[r2SCAN meta-GGA] Hf1 Os2 Zr1(2 1 1) surface in Fm-3m: work function = 3.54 eV
[r2SCAN meta-GGA] B6 Sc2 W1(30-32) surface in P6/mmm: work function = 4.08 eV
[r2SCAN meta-GGA] C2 Sc2 V1(10-13) surface in P-3m1: work function = 3.24 eV
[r2SCAN meta-GGA] Ru4 Sn1 Ta2 Zn1(1 1 2) surface in P4/mmm: work function = 4.53 eV
[r2SCAN meta-GGA] B2 FeCo(2 1 0) surface in Pm-3m: work function = 4.33 eV
[r2SCAN meta-GGA] Ti2NbAg4Au2In in P4/mmm, (001) surface, another cut: work function = 4.28 eV
[r2SCAN meta-GGA] Mg2InGa4 in I4/mmm, (301) surface: work function = 4.04 eV
[r2SCAN meta-GGA] Tm5Pb3Ge in C2/m, (001) surface: work function = 3.49 eV
[r2SCAN meta-GGA] Mg3W2Mo3N10 in Cmcm, (312) surface: work function = 5.03 eV
[r2SCAN meta-GGA] Pd4 S1 Sr5(0 0 1) surface in P-4m2: work function = 2.53 eV
[r²SCAN+rVV10] Ge2 Ir3 Te1(0 3 1) surface in Pnma: work function = 4.74 eV
[r2SCAN meta-GGA] Mg2 N1 Te1(0001) surface in P63/mmc: work function = 5.97 eV
[r2SCAN meta-GGA] Na2BaO in P4/nmm, (111) surface: work function = 2.14 eV
[r2SCAN meta-GGA] B1 Co1 Ti1(10-11) surface in P-62m, no spin: work function = 3.53 eV
[r2SCAN meta-GGA] Cu4 Ge1(1 0 0) surface in I4/m: work function = 4.30 eV
[r2SCAN meta-GGA] Ti5Si4 in Pnma, (031) surface: work function = 4.17 eV
[r2SCAN meta-GGA] Ag3 Au2 Rb1(20-21) surface in P6/mmm: work function = 3.35 eV
[r2SCAN meta-GGA] Li1 Pd1 Rh1 Sb1(1 0 0) surface in P4/nmm: work function = 4.04 eV
[r2SCAN meta-GGA] B8 Hf3 Mg1(20-21) surface in P6/mmm: work function = 4.21 eV
[GGA-PBEsol] TiNbRu2 in P4/mmm, (103) surface: work function = 4.22 eV
[r2SCAN meta-GGA] Lu3 Se2 Si1(0 0 1) surface in Immm: work function = 2.98 eV
[GGA-PBEsol] Al1 Nb6 Sn1(1 1 1) surface in Pm-3: work function = 3.86 eV
[r²SCAN+D4] hexagonal close-packed zirconium(10-10) surface: work function = 3.75 eV; vs observed: Zr (hcp, P63/mmc): work function = 4.1 eV (298.15 K)
[r2SCAN meta-GGA] In8 O8 Sn1(1 1 0) surface in Fm-3m: work function = 4.48 eV